First-principles data

Ni2AuSn4 (R-3m, No. 166), P = 2.5 GPa
functional: GGA-PBEsol
average DOS within approximately ±0.2 eV of the Fermi level: 0.354 states/eV per atom

NbWCo8 (P4/m)
functional: GGA-PBEsol
average volume per atom: 11.3 Å³ per atom